formula & system & method & remark & result \\
\hline
amorphous gallium zinc oxide with an atomic Ga:Zn ratio of 2:1 & Ga atom (bonded to 5 O at 1.86 to 2.03 Å), pristine, quenched model 4 & r²SCAN & such values missed their lab check; a learned potential made the glass & C_Q (e²qQ/h) of ⁷¹Ga -8.1 MHz; electric field gradient asymmetry parameter 0.79 \\
amorphous Ga-Zn oxide (Ga:Zn = 5:1) & Ga atom (bonded to 5 O; 3.25 Å from the defect) at an O vacancy holding two H (charge +2; as one H on metal and a hydroxyl; the missing O was bonded to 3 Ga; nearest metals Ga at 1.8 Å, Ga at 2.0 Å, Ga at 2.2 Å, Ga at 3.1 Å and Zn at 3.6 Å) & LAK on r²SCAN geometries & such values missed their lab check; a learned potential made the glass & C_Q (e²qQ/h) of ⁷¹Ga 8.2 MHz \\
amorphous mixed oxide of indium, gallium and zinc in the atomic proportions 1:4:1 & Ga atom (bonded to 4 O; 3.28 Å from the defect) at an O vacancy (charge 0; the missing O was bonded to 1 In, 1 Ga and 1 Zn; nearest metals Ga at 1.5 Å, In at 1.8 Å, Zn at 2.5 Å, Ga at 3.3 Å and Ga at 3.5 Å) & r²SCAN & such values missed their lab check; a learned potential made the glass & C_Q (e²qQ/h) of ⁷¹Ga -19.6 MHz; electric field gradient asymmetry parameter 0.73 \\
amorphous indium gallium oxide with an atomic In:Ga ratio of 1:5 & Ga atom (neighbours O at 1.83, 1.84 and 1.87 Å; H at 1.62 Å; nearest metal Ga at 3.08 Å; 1.62 Å from the defect) at interstitial H (charge -1; as H on metal; nearest metals Ga at 1.6 Å, In at 2.0 Å, In at 3.3 Å, Ga at 3.4 Å and Ga at 3.5 Å) & LAK on r²SCAN geometries & such values missed their lab check; a learned potential made the glass; usually not the lowest form at this charge; the sign means little, as η is near 1 & C_Q (e²qQ/h) of ⁷¹Ga 8.9 MHz; electric field gradient asymmetry parameter 0.93 \\
amorphous In-Ga oxide (In:Ga = 1:2) & Ga atom (bonded to 4 O; 1.73 Å from the defect) at an O vacancy (charge +2; the missing O was bonded to 1 In and 2 Ga; nearest metals Ga at 1.7 Å, Ga at 2.0 Å, In at 2.5 Å, Ga at 3.0 Å and Ga at 3.0 Å) & r²SCAN & such values missed their lab check; a learned potential made the glass & C_Q (e²qQ/h) of ⁷¹Ga 12.7 MHz; electric field gradient asymmetry parameter 0.76 \\
Ga2O3 (amorphous) & Ga atom (with a share of the trapped electrons; neighbours O at 1.93, 1.96, 1.98 and 1.98 Å; nearest metal Ga at 2.53 Å; 1.55 Å from the defect) at an O vacancy (charge 0; the missing O was bonded to 3 Ga; nearest metals Ga at 1.4 Å, Ga at 1.5 Å, Ga at 2.3 Å, Ga at 3.3 Å and Ga at 3.3 Å) & LAK on r²SCAN geometries & such values missed their lab check; a learned potential made the glass & C_Q (e²qQ/h) of ⁷¹Ga 7.8 MHz; electric field gradient asymmetry parameter 0.09 \\